According to RPBE//r²SCAN+rVV10, the etch reaction ZrF4(s) + 3 Hacac(g) → ZrF(acac)3(g) + 3 HF(g) of ZrF₄ (bulk) (C2/c) (remark: only r2SCAN+rVV10 has a lab check's verdict) has an overall reaction energy per atom removed of 1.44 eV.

According to HSE06 + transition-state theory with a kT/h prefactor, Si dangling-bond defect of the Si_2O≡Si type near the interface of HfO₂ on Si(001) (0.6 Å into the Si from interface 2, the lower (001) face of Si against HfO2, total charge +1, reaction: Si-H + H on an anion → bare Si + H2) (remark: one path at one site in one model; the reactants have a lower arrangement; this method missed its lab check) has a log10 of the zero-point-corrected forward rate per second (at 125 °C) of -5.6 and a log10 of the zero-point-corrected forward rate per second (at 400 °C) of 2.2.

At the B2GP-PLYP-D3(BJ)//ωB97X-D3(BJ) level, the gas-phase dissociative ionization e⁻ + Si(nBu)Cl3 → Si(nBu)Cl2 + Cl⁺ + 2 e⁻ (remark: not checked against measurements) shows a thermochemical threshold energy at 0 K of 17.63 eV.

At the harmonic transition-state theory on RPBE//rev-vdW-DF2 level, the reaction CH2NH2* → CH2NH* + H* on Si-terminated ZrSi2(021) (axes c < a < b) shows a log10 of the forward rate constant in s⁻¹ (200 °C) of 0.7, a log10 of the forward rate constant in s⁻¹ (300 °C) of 2.9, a log10 of the forward rate constant in s⁻¹ (400 °C) of 4.4 and a log10 of the backward rate constant in s⁻¹ (300 °C, per site at unit coverages) of 3.6.

At the r²SCAN level, a Zn atom (bonded to 4 O; 2.09 Å from the defect) at an O vacancy (charge 0; the missing O was bonded to 1 Ga and 3 Zn; nearest metals Zn at 2.1 Å, Zn at 2.1 Å, Zn at 2.5 Å, Ga at 2.6 Å and Ga at 3.1 Å) in amorphous In-Ga-Zn oxide (In:Ga:Zn = 1:3:6) (remark: not checked against measurements; a learned potential made the glass; with the core hole its sign may differ) shows an initial-state Zn 1s binding-energy shift (relative to its element's mean in the defect-free film) of 0.53 eV and an initial-state Zn 1s binding-energy shift (relative to the same atom without the defect) of 0.54 eV.

At the r²SCAN+rVV10//rev-vdW-DF2 level, the breakup of adsorbed SiH₃N(C(CH₃)(NCH(CH₃)₂))(CH(CH₃)₂) into surface-bound iPr-amd and SiH₃ fragments on the Ni-terminated δ-Ni₂Si(100) slab (bulk axes b < a < c) (iPr-amd: N,N'-diisopropylacetamidinate) (remark: the same calculation in rev-vdW-DF2 missed its lab check; it probably has a faster way to split) shows an activation barrier from the adsorbed reactant of 0.94 eV and an energy of the transition state relative to the gas-phase reactant of -2.25 eV.

At the HSE level, an adatom of O on free-standing monolayer MoS2 (2H) under 2% biaxial compression (remark: such values missed their lab check) shows a transition level above valence band (0/-1) of 2.66 eV, a transition level below conduction band (0/-1) of -0.16 eV and a transition level relative to the vacuum level (0/-1) of -3.63 eV.

According to transition-state theory on HSE06-D3(BJ)//r²SCAN+rVV10, the etch step (*O)2SiF2 + CF2(g) → (*O)SiF2-CF2-*O (CF2 inserting into the Si-O back bond) on hydroxylated α-quartz SiO₂(0001) (9.7 geminal silanols/nm²) (1.44 nm² cell) (remark: r2SCAN+rVV10 missed its lab check on barriers; a higher saddle may lie on the way) has a log10 of the rate of crossing the barrier in s⁻¹ (from the gas at 1 Torr, per free site, 25 °C) of -14.9, a log10 of the rate of crossing the barrier in s⁻¹ (from the gas at 1 Torr, per free site, 250 °C) of -8.4, a log10 of the rate of crossing the barrier in s⁻¹ (from the gas at 1 Torr, per free site, 600 °C) of -4.8, a log10 of the rate constant of crossing the barrier in s⁻¹ (from the adsorbed state, 25 °C) of -10.6, a log10 of the rate constant of crossing the barrier in s⁻¹ (from the adsorbed state, 250 °C) of -1.5 and a log10 of the rate constant of crossing the barrier in s⁻¹ (from the adsorbed state, 600 °C) of 3.3.

At the r²SCAN+rVV10 with spin–orbit coupling level, an adatom of Si on free-standing monolayer 2H-WS2 (remark: such values missed their lab check) shows a transition level above valence band (0/-1) of 2.11 eV, a transition level below conduction band (0/-1) of -0.40 eV and a transition level relative to the vacuum level (0/-1) of -3.62 eV.

At the rev-vdW-DF2 level, the reaction Si(CH3)(N(C(CH3)(NCH3))(CH3))* → SiN(C(CH3)(NCH3))(CH3)* + CH3* on Ru(0001) shows a Si-C distance in the transition state (breaking bond) of 2.42 Å, a magnitude of the transition state's imaginary frequency (rigid slab) of 159 cm-1, a net Bader charge on the adsorbate in the transition state of 0.17 e and a zero-point correction to the forward barrier of -0.03 eV.

At the CCSD(T)//ωB97X-D3(BJ) level, the appearance of Br⁺ from gaseous IrO₂Br under electron impact (co-products: IrO₂ + 2 e⁻) (remark: not checked against measurements; some of this molecule's thresholds have a large triples correction) shows a thermochemical threshold energy at 0 K of 14.66 eV.

At the r²SCAN+rVV10 level, tetragonal P42/nmc ZrO₂ with Ca and W substituting 6.25% and 6.25% of the cations, respectively (stress-free, one quasi-random Zr28Ca2W2O64 cell) shows an effective coordination number of O of 3.1 and a mean bond length of O of 2.117 Å.

According to r²SCAN, an O atom (bonded to 1 In and 2 Ga; 2.92 Å from the defect) at an O vacancy holding two H (charge 0; as two H on metals; the missing O was bonded to 2 In and 2 Zn; nearest metals Zn at 1.8 Å, Zn at 2.0 Å, In at 2.2 Å, Ga at 3.4 Å and Ga at 3.5 Å) in InGaZnO₄ (amorphous, quench rate = 270 K/ps) (remark: not checked against measurements; a learned potential made the glass; includes a lasting rearrangement of the glass; with the core hole its sign may differ) has an initial-state O 1s binding-energy shift (relative to its element's mean in the defect-free film) of 0.52 eV and an initial-state O 1s binding-energy shift (relative to the same atom without the defect) of -0.41 eV.

At the HSE06 ΔSCF on r²SCAN+rVV10 geometries level, a C atom (bonded to 2 F and C; one of 2 alike) of gaseous hexafluorobutadiene (C4F6) (isolated molecule) shows a core-level C 1s binding energy (from the vacuum level, calibrated to one measured line) of 296.27 eV and a core-level C 1s binding-energy shift (relative to C bonded to 4 H in gaseous CH4) of 5.43 eV.

At the optB88-vdW//r²SCAN+rVV10 level, a full inhibitor layer of 1,2,4-triazole (bound by triazole → C2H2N3* + ½ H2) on bare TiN(100) (1.78 nm² cell, 5.6 molecules per nm²) (remark: r2SCAN+rVV10 missed its lab check on layers' densities and losses) shows a mean reaction energy per molecule of -1.83 eV and a reaction energy of putting back the most weakly held molecule of -1.48 eV.

According to RPBE//rev-vdW-DF2, RuCl(CO) on Al-terminated RuAl(100) with 5.6 I atoms per nm² preadsorbed (1.07 nm² cell) (remark: the same calculation in rev-vdW-DF2 missed its lab check on clean surfaces) has a formation energy (against Ru(s), CH4(g), H2O(g), HCl(g) and H2(g)) of 2.09 eV and a change in adsorption energy from the clean surface (positive if weaker) of 1.63 eV.

At the rev-vdW-DF2 level, MoF₅ on the Si-terminated tetragonal MoSi₂(112) surface at an initial H coverage of 7.3 atoms/nm² (1.24 nm² cell) (remark: this method missed its lab check on clean surfaces; the surface itself rearranges; the layer rearranges into a higher form than its reference, and a lower one may exist) shows an adsorption energy (negative if bound) of -2.31 eV and a change in adsorption energy from the clean surface (positive if weaker) of 0.44 eV.

According to ωB97M-V//ωB97X-D3(BJ), gaseous BS⁺ (cation of: boron monosulfide) has a ground-state spin multiplicity of 3.

At the optB88-vdW//rev-vdW-DF2 level, the reaction CH3OH* → CH2OH* + H* on Mo(110) precovered with 6.2 Br per nm² (1.12 nm² cell) (remark: the same calculation in rev-vdW-DF2 missed its lab check on clean surfaces' barriers; any barrier to entering the layer is left out) shows an energy of the transition state relative to the gas-phase reactant of 0.23 eV.

According to r²SCAN+rVV10, the reaction Ge-H* + BCl3 → Ge-BCl2* + HCl (ligand exchange on a hydrogen-ended surface) on H-terminated Ge(100)-(2×1) with one H per dimer atom (1.28 nm² cell) has a H-Cl distance at the transition state (a bond that the reaction forms) of 1.56 Å, a B-Ge distance at the transition state (a bond that the reaction forms) of 2.22 Å, a Ge-H distance at the transition state (a bond that the reaction breaks) of 1.97 Å, a B-Cl distance at the transition state (a bond that the reaction breaks) of 2.34 Å and a lower bound on the transition state's imaginary frequency of 638 cm-1.

According to CCSD(T)//PBE0-D3(BJ), the gas-phase reaction BiH2(NMe2) → BiH + HNMe2 (remark: not checked against measurements; spin-orbit coupling is treated only roughly) has a reaction enthalpy at 298 K of -18.1 kJ/mol.

According to r²SCAN+rVV10, a free-standing (100) film of 6 cation layers cut from non-polar orthorhombic (Pbcn) ZrO2 (indexed on a 5.0 × 5.6 × 5.2 Å cell, bare) (remark: this method missed its lab check; the Pbcn crystal isn't quite a minimum; it may have no barrier to the lower form; only metastable) has a change from the bulk in the spacing between cation layers 1 and 2 (counted from the face with the higher vacuum level) of 6.9 %, a change from the bulk in the spacing between cation layers 2 and 3 (counted from the face with the higher vacuum level) of 3.1 %, a change from the bulk in the spacing between cation layers 3 and 4 (counted from the face with the higher vacuum level) of -6.8 %, a change from the bulk in the spacing between cation layers 4 and 5 (counted from the face with the higher vacuum level) of 4.2 % and a change from the bulk in the spacing between cation layers 5 and 6 (counted from the face with the higher vacuum level) of -12.3 %.

At the ωB97M-V//ωB97X-D3(BJ) level, gaseous GeH(NMe2)2 (name: bis(dimethylamido)hydridogermanium) (remark: not checked against measurements) shows a vertical ionization energy of 6.77 eV, an adiabatic ionization energy of 5.85 eV, a vertical electron affinity of 0.77 eV, an adiabatic electron affinity of 1.69 eV and an anion vertical detachment energy of 2.62 eV.

At the r²SCAN level, a Zn atom (bonded to 4 O at 1.92 to 2.05 Å) in amorphous oxide with a metal composition of In:Ga:Zn = 2:1:2 (defect-free, quenched sample 1) (remark: such values missed their lab check; a learned potential made the glass) shows a quadrupole coupling C_Q of ⁶⁷Zn of 19.4 MHz and a field-gradient asymmetry η of 0.55.